Computed values

Crystal; Space group; Case; observed; Theory; Remark; Result
LaNbO4; Pmc21, no. 26; keeping the YNbO4 lattice; -; PBE; -; hole effective mass (harmonic mean over directions) 1.271 m₀
CdHg2Zn2S5; Imm2, no. 44; +1.5% (010) biaxial strain, out-of-plane dimension fixed; -; r²SCAN; -; "average nearest-neighbor distance 2.435 Å; d_min(Hg–first shell) 2.578 Å; maximum distance from Hg to its first-shell neighbors 2.585 Å"
Sr2MgMoO6; I4/m; -2.4% uniaxial strain along [100]; -; r2SCAN+D3(BJ); -; "energy difference ΔE with respect to the unstrained lattice 4.934 meV/atom; uniaxial stress (+ tensile, − compressive) -5.479 GPa"
SrSc2B2O7; R32; -; -; PBE; -; electron band mass 0.63 m₀
Hg3Zn2S3Se2; Cm; -; -; PET-OMat-S (machine-learned potential); without LO-TO splitting; maximum zone-center phonon frequency (no LO-TO splitting) 289 1/cm
LiLaHfTiO6; F-43m, no. 216; -; -; PBEsol; -; ΔEf -3.2 eV atom⁻¹
Ru2Co3Cu5; P-6m2; +2% biaxial strain in the (10-10) plane; -; PET-OMat-S (machine-learned potential); -; volume per atom 12 Å3/atom
AsN; Cmc21, no. 36; -; -; rev-vdW-DF2; -; calculated energy band gap 1.3 eV
wurtzite AlP; P63mc; -; -; PBE+D3(BJ); -; volume per atom 20 Å3/atom
Rb6O2ClI; P4/mmm; -; -; HSE06@PBE; -; calculated energy band gap 1.9 eV
TlMnVF7; Cmcm; -; -; PBE+U; -; ΔEf -2.8 eV atom⁻¹
TaCrP8; C2, no. 5; (001)-plane biaxial strain: +1%; -; PET-OMat-S (machine-learned potential); -; "energy difference ΔE with respect to the unstrained lattice 3.141 meV/atom; mean biaxial stress (tension positive) 3.054 GPa"
MgS; P63mc, no. 186; -; -; PBE; -; calculated direct band gap 3.455 eV
hcp Cu; P63/mmc, no. 194; -; -; GFN1-xTB (tight binding); -; wavenumber of the lowest-lying optical phonon at the Brillouin zone centre (negative if imaginary) 66.56 1/cm
MnB2; P6/mmm, no. 191; -; density = 5.34 g/cm³ (hexagonal, theoretical density from lattice), a = 3.009, c = 3.037 Å (hexagonal); PBEsol; not the ground state; "density 5.776 g/cm3; average nearest-neighbor distance 1.890 Å; lattice parameter a 2.972 Å; unit-cell edge length c 2.877 Å; average Mn-site bond length (12 nearest neighbors) 2.239 Å"
YAgGe; P-62m; -; -; PBEsol; -; bulk modulus B0 96 GPa